Q: What does DFT (r2SCAN) give for the Pd3Si-terminated Fe2P-type Pd2Si(0001) / 7 atomic planes of Ta-terminated rock-salt TaN(111) / Pd3Si-terminated Fe2P-type Pd2Si(0001) junction (bottom/middle/top, surface cell ratio 1:4:1, ε_max = 2.7%, in-plane rotation of close-packed rows between adjacent crystals 9° (lower interface), 9° (upper interface), leads co-oriented) (remark: an idealized interface; a layer is distorted or partly rebuilt; a lower structure may exist)?
A: The interplanar spacing across the interface between TaN and the upper Pd2Si is 2.13 angstrom, the d_min(N-Si) between the TaN and the top Pd2Si is 3.58 angstrom, the d_min(N-Pd) between the TaN and the top Pd2Si is 3.34 angstrom, the d_min(Ta-Si) between the TaN and the top Pd2Si is 2.74 angstrom and the d_min(Ta-Pd) between the TaN and the top Pd2Si is 2.67 angstrom.

Task: estimate the HSE06 (relaxed in HSE06) result for chlorine incorporated in place of oxygen in an amorphous In-Ga-O network (In-to-Ga ratio of 3 to 1) (per-site values, averaged) (remark: a learned potential made the glass; not checked against measurements; a lower hop is often missed; one hop doesn't show how mobile it is).
Answer: lowest barrier to a single site-to-site hop of Cl, q = +1 1.29 eV

Task: estimate the binary-encounter-Bethe (BEB) theory on G0W0 levels//ωB97X-D3(BJ) result for gaseous HfCp(OH)2 (name: (cyclopentadienyl)dihydroxohafnium) (remark: not checked against measurements).
Answer: maximum total electron ionization cross section σ_max 21.7 Å² and electron ionization (EI) cross-section peak energy 73 eV

Task: estimate the hybrid DFT (HSE06) result for a Zr–O defect pair (Zr_Hf–O_i) in hafnium(IV) oxide (Pca21) (charge -1, spin 1/2, about C1 symmetry, nucleus: Hf with 7 O at 2.05 to 2.22 Å, 2.07 Å from the atom with the most spin) (remark: this charge is never the stable one; the electron may be partly the host's own).
Answer: integrated spin magnetization in the atom's Voronoi volume -0.009 electrons, PAW-sphere p spin population of the atom -0.001 electrons and integrated d spin density inside the atomic PAW sphere -0.009 electrons

Q: What does HISS give for Pt on Si's site near the interface of pseudomorphic Si0.75Ge0.25 on Si(001) (interface 1, 2.1 Å into Si0.75Ge0.25, 4×Si coordination) (remark: one site in one model)?
A: The effective correlation energy U_eff at charge state +1 is 0.26 eV, the effective correlation energy U_eff at charge state 0 is 0.72 eV and the effective correlation energy U_eff at charge state -1 is 0.40 eV.

Task: estimate the DD-r2SCAN result for a Mg–Mg defect pair (MgAl–MgAl) in α-aluminum(III) oxide (R-3c) (most stable geometry for each charge state) (remark: not checked against measurements).
Answer: trap level Et − Ev (0/-) 1.87 eV, pressure coefficient of ε(0/-1) − EV -3 meV/GPa and d(EC − ET)/dp, 0/-1 level 53 meV/GPa

Task: estimate the HSE06-D3(BJ)//r2SCAN+rVV10 result for the ligand transfer F* + SiHCl(CH3)2 → H* + SiFCl(CH3)2, which hands H to a top Zr atom (originally bonded to 5 F and 3 O) on fluorinated m-ZrO2(-111) with 18.0 F/nm² (surface unit cell of 1.33 nm²) (remark: r2SCAN+rVV10 missed its lab check on barriers; the product has a lower form; the starting site has a lower form; the surface is metastable, as it has a lower form).
Answer: overall barrier including desorption (largest rise from any state to a later one) 1.48 eV

Task: estimate the HSE06-D3(BJ)//r2SCAN+rVV10 result for the ligand transfer F* + SiCl3(CH3) → Cl* + SiFCl2(CH3), which hands Cl to a top Li atom (originally bonded to 5 F) on LiF(100) (1.18 nm² cell) (remark: r2SCAN+rVV10 missed its lab check on barriers; a lower path may exist).
Answer: E(TS) − E(adsorbed state) 0.92 eV, TS energy relative to separated reactants 0.28 eV and energy barrier of the back reaction from an intermediate 0.13 eV

Q: What does r2SCAN ΔSCF on HSE06 geometries give for an In atom (bonded to 4 O at 2.11 to 2.19 Å and 1 S at 2.57 Å; bonded to the added S; 0.8 Å into the amorphous Al2O3 from the interface) at an O vacancy with added S (charge +2; 1.6 Å into the amorphous InGaZnO4 from the interface) in a stack of Al2O3 on InGaZnO4 (both amorphous) (remark: atoms' shifts narrowly missed their lab check; one small model of the interface)?
A: The In 3d core-level shift relative to the same atom in the defect-free structure is 0.53 eV.

Task: estimate the DFT (r2SCAN) result for a Si dangling bond (backed by three C) near the interface of SiO2 on the polar faces of 4H-SiC (0.8 Å into the 4H-SiC from interface 1, the Si face, (0001), of 4H-SiC against SiO2, total charge 0, reaction: Si-H + H′2 → Si-H′ + HH′) (remark: one path at one site in one model; an end point may not be fully relaxed; the same calculation in HSE06 missed its lab check).
Answer: energy of the transition state with respect to a lone neutral passivated site and a free H2 molecule 2.78 eV

Q: What does DFT (r2SCAN) give for a Ga atom (bonded to 4 O; to 5 O without the defect; 2.11 Å from the defect) at an O vacancy (charge 0; the missing O was bonded to 3 Ga; nearest metals Ga at 1.6 Å, Ga at 2.0 Å, Ga at 2.1 Å, In at 3.3 Å and Ga at 3.4 Å) in non-crystalline In-Ga oxide of metal composition In:Ga = 1:2 (remark: such values missed their lab check; a learned potential made the glass; includes a lasting rearrangement of the glass)?
A: The quadrupole interaction constant C_Q of the ⁷¹Ga nucleus is -23.3 MHz and the electric field gradient asymmetry parameter is 0.39.

Q: What does r2SCAN+rVV10 give for a polar o-phase (Pca21) ZrO2 (001) film with 6 layers of metal ions and vacuum on both sides (c-axis polarization, (1×2) surface cell, passivated with 2 OH⁻ at the positive polar face and 2 H⁺ at the negative polar face, 1 Ta on Zr sites plus 1 N on O sites in a 53 Å² cell, dopants in the top cation layer at the positive polar face) (remark: not checked against measurements; includes a lasting rearrangement of the host; sensitive to the arrangement of H)?
A: The doping-induced shift of the vacuum level at the positive polar face relative to that at the negative polar face is -0.12 eV.

Task: estimate the PBE0-D3(BJ)/SMD//B3LYP-D4 result for the aqueous oxidation of the Ge-Se bond of GeH2(OH)-SeGeH3 (a cluster model of GeSe) by Br2 (3 further explicit waters, etchant at 1 mol/L, multistep oxidation) (remark: this method missed its lab check; no saddle was found, so a constrained structure stands in for it).
Answer: Gibbs energy of the second transition state relative to the separated reactants (Ge-O forms, Ge-Se breaks and Br-Br breaks, 25 °C) -16.5 kJ/mol

Q: What does optB88-vdW//rev-vdW-DF2 give for the reaction TiCpCl3* → TiCpCl2* + Cl* on Si/Ti-terminated Ti5Si3(0001) (remark: this method puts whole depositions too far uphill; the program warned about an electronic state; an adsorbate's ring lies on the surface, and has nearly left its metal)?
A: The surface reaction energy ΔE, each adsorbate in its own cell is -2.40 eV.

Task: estimate the PBEsol on HSE06 geometries result for a S–H defect pair (S_Si–H_i) in elemental silicon-I (charge 0, spin 1/2, about C3v symmetry, nucleus: Si with 1 H at 1.52 Å and 3 Si at 2.33 Å, 4.53 Å from the atom with the most spin) (remark: the cell is far too small for this state; the isotropic part lacks core polarization).
Answer: Si-29 contact hyperfine constant -31.9 MHz and ²⁹Si anisotropic HFCC A_aniso (A∥ = A_iso + 2A_aniso) -0.32 MHz

Q: What does HSE06 ΔSCF on r2SCAN geometries give for a Ti–H defect pair (Ti_Mg–H_i) in magnesium monoxide (Fm-3m) (charge +1, atom: O with 1 Ti at 2.10 Å and 5 Mg at 2.13 to 2.21 Å, 2.1 Å from the defect) (remark: such values missed their lab check)?
A: The O 1s core-level binding energy shift from the defect-free crystal is 0.65 eV.

Q: What does rev-vdW-DF2 give for the band of the umbrella of CH3 bonded to Pt (the higher in wavenumber of 2 such; one mode per cell) at the reacting site after the step Pt(MeCp)Me3 → C9H15Pt* + H* (Pt(MeCp)Me3 dissociates at a C-H bond of the ring's methyl) on clean Ir(111) surface (1.0 nm² supercell) (remark: not checked against measurements; the product may have lower forms)?
A: The IIR per cell (E ⊥ surface) is 40 km/mol.

Task: estimate the ωB97M-V//ωB97X-D3(BJ) result for the gas-phase dissociative ionization e⁻ + TaCl3(OiPr)2 → TaCl2(OiPr)2⁺ + Cl + 2 e⁻ (remark: not checked against measurements).
Answer: thermochemical threshold Eth(0 K) 9.71 eV

Task: estimate the HSE06 on r2SCAN geometries result for an O atom (neighbours Ga at 1.90 Å (which has 4 O), Zn at 1.99 Å (3 O), Zn at 2.12 Å (4 O), Ga at 2.34 Å (4 O); 2.42 Å from the defect) at an O vacancy (charge +1; the missing O was bonded to 2 Ga and 1 Zn; nearest metals Ga at 1.7 Å, Zn at 1.7 Å, Ga at 2.9 Å, Ga at 3.1 Å and Ga at 3.3 Å) in amorphous phase of In-Ga-Zn-O with 1:4:1 cation stoichiometry (remark: not checked against measurements; a learned potential made the glass; this form is never the stable one in HSE06).
Answer: isotropic component of the ¹⁷O hyperfine tensor -154 MHz, principal ¹⁷O HFCC (smallest in magnitude) -131 MHz, principal ¹⁷O HFCC (middle in magnitude) -131 MHz and principal ¹⁷O hyperfine coupling constant of largest magnitude -199 MHz

Task: estimate the PBEsol on HSE06 geometries result for interstitial H (charge -1; 3.4 Å into the amorphous Al2O3 from the interface at the Ga face (0001) of Al0.25Ga0.75N; nearest its centre are H at 0.0 Å, Al at 1.6 Å and Al at 1.7 Å) in a stack of Al2O3/Al0.25Ga0.75N(0001) interface (remark: atoms' shifts narrowly missed their lab check; one small model of the interface; the glass has partly ordered).
Answer: O 1s ΔBE due to the defect (initial state, single atom, r = 3.2 Å from the defect centre) -0.21 eV

Q: What does PBEsol on HSE06 geometries give for interstitial H (charge +1; 4.0 Å into the amorphous HfO2 from the interface; nearest its centre are H at 0.0 Å, O at 1.0 Å and O at 2.0 Å) in a stack of HfO2 on SiO2 (both amorphous) (remark: atoms' shifts narrowly missed their lab check; one small model of the interface; includes a wider rearrangement of the stack)?
A: The defect-induced initial-state O 1s binding-energy shift for one atom 3.4 Å from the defect center (higher-valued of 2 site types at that distance) is 0.66 eV, the Hf 4f ΔBE due to the defect (initial state, single atom, r = 3.4 Å from the defect centre) is 0.32 eV and the O 1s ΔBE due to the defect (initial state, single atom, r = 3.5 Å from the defect centre) is 0.20 eV.

Task: estimate the r2SCAN-D4//ωB97X-D3(BJ) result for the protonolysis reaction ScCl2I(g) + HI(g) → ScClI2(g) + HCl(g) (remark: the same calculation in ωB97M-V missed its lab check on transition metals' reaction enthalpies).
Answer: 298 K reaction enthalpy 11.6 kJ/mol

Task: estimate the harmonic transition-state theory on rev-vdW-DF2 result for the reaction SiH4* → SiH3* + H* on Co/Si-terminated CoSi(100) precovered with 2.6 acac per nm² (1.56 nm² cell, acac: acetylacetonate) (remark: this method missed its lab check on clean surfaces' barriers; the barrier may be too high, as the path starts above the reactants' lowest state).
Answer: log10 of the forward rate constant in s⁻¹ at 200 °C 9.0, log10 of the forward rate constant in s⁻¹ at 300 °C 9.7, log10 of the forward rate constant in s⁻¹ at 400 °C 10.3 and log10 of the backward rate constant in site⁻¹ s⁻¹ at 300 °C and unit coverages 12.5

Task: estimate the B2GP-PLYP-D3(BJ)//ωB97X-D3(BJ) result for gaseous ScH(NEtMe)2 (name: bis(ethylmethylamido)hydridoscandium) (remark: not checked against measurements).
Answer: vertical ionisation energy (VIE) 7.85 eV, adiabatic ionisation energy to the rearranged cation 7.13 eV, EA (adiabatic) 0.28 eV and vertical detachment energy of the anion 0.50 eV